AuIn [#11] | HSE06 | D(E) averaged from about 0.2 eV below to about 0.2 eV above EF: 0.250 states/eV per atom | average vF: 12.47 10⁵ m/s
Nb2CrB6 [#191], on the lattice of V2CrB6 | r2SCAN+SOC | D(E) averaged from about 0.2 eV below to about 0.2 eV above EF: 0.256 states/eV per atom | maximum spin magnetic moment on a single atom: 1.723 μ_B | largest single-atom μ_orb (magnitude): 0.001 μ_B
Hf6AlGaN2 [#38], +1.6% uniaxial strain along [001], other dimensions held | BEEF-vdW | D(E) averaged from about 0.2 eV below to about 0.2 eV above EF: 0.495 states/eV per atom | strain energy Es: 2.873 meV atom⁻¹ | longitudinal stress in uniaxial tension (+) or compression (−): 3.454 GPa
AgCuSe6 [#12] | BEEF-vdW | D(E) averaged from about 0.2 eV below to about 0.2 eV above EF: 0.353 states/eV per atom
CaScMg4Cu4 [P-1] | HSE12s | D(E) averaged from about 0.2 eV below to about 0.2 eV above EF: 0.489 states/eV per atom
ordered In0.6Al0.4As [#166] | WC | D(E) averaged from about 0.2 eV below to about 0.2 eV above EF: 0.532 states/eV per atom
Cr4Mo3 [#12], +2.25% biaxial strain in the (001) plane | MS2 | D(E) averaged from about 0.2 eV below to about 0.2 eV above EF: 0.702 states/eV per atom | strain energy Es: 19.13 meV atom⁻¹ | average of the two in-plane principal stresses (tension taken as positive): 10.12 GPa
Pt5CuP [#123], on the lattice of Pt5AgP | LDA (VWN) | D(E) averaged from about 0.2 eV below to about 0.2 eV above EF: 0.824 states/eV per atom
Mn2Co4AlGe [P4/mmm], +3% uniaxial strain along [001] | PBEsol | D(E) averaged from about 0.2 eV below to about 0.2 eV above EF: 0.420 states/eV per atom | spin polarization P close to the Fermi level: 92.81 % | maximum spin magnetic moment on a single atom: 2.732 μ_B | strain energy Es: 5.185 meV atom⁻¹ | longitudinal stress in uniaxial tension (+) or compression (−): 4.782 GPa
MoCuAl2 [P4/mmm], -1.2% biaxial strain in the (100) plane | PBEsol | D(E) averaged from about 0.2 eV below to about 0.2 eV above EF: 0.636 states/eV per atom | average vF: 3.335 10⁵ m/s | strain energy Es: 2.755 meV atom⁻¹ | average of the two in-plane principal stresses (tension taken as positive): -2.709 GPa
AgI4 [#12] | LAK (remark: doubtful: the average over energy may be far from the value at the Fermi level itself, and can even change the other way) | D(E) averaged from about 0.2 eV below to about 0.2 eV above EF: 0.427 states/eV per atom
Ta8Cd [#139] | r2SCAN | D(E) averaged from about 0.2 eV below to about 0.2 eV above EF: 0.829 states/eV per atom